Simulation summary

* Ge4Se3S in P-1, Y on Ge's site, an ordered alloy, on the 2i site with 1 S + 2 Se neighbours at a mean 2.53 Å, with the pure elements as reservoirs: hybrid DFT (HSE06) (remark: a hybrid suits this metal reservoir poorly; not checked against measurements) formation energy (EF = Eg/2) -3.80 eV, most stable charge state with the Fermi level at midgap 1 e, charge-state +1 formation energy (EF at the VB maximum) -4.53 eV
* MgZnO₂ in Pmc2₁, Ag-for-Zn substitution, ordered alloy, chemical potentials referenced to the elemental phases: hybrid DFT (HSE06) (remark: not checked against measurements) formation energy (EF = Eg/2) 4.46 eV, most stable charge state with the Fermi level at midgap -1 e, charge-state +1 formation energy (EF at the VB maximum) 3.99 eV, charge-state 0 formation energy (EF at the VB maximum) 4.63 eV, charge-state -1 formation energy (EF at the VB maximum) 6.39 eV